DFT results

Fe4PdNi5 [Pmmm]
functional: BEEF-vdW
total magnetic moment per atom: 1.44 μB/atom